DFT results

Compound, Case, Method, Remark, Kinetic energy of the slab (at 45.8 fs) [eV], Kinetic energy of the slab (at 91 fs) [eV]
bare (100) face of W, "one impact of a neutral 15 eV He atom, incident along the normal, on a line that passes 1.19 Å from W at the top and 1.11 Å from W 1.5 Å below the top, slab at 0 K, depths below the host's highest atom, negative above it", r²SCAN molecular dynamics, "one trajectory, not a mean", 0.90, 0.41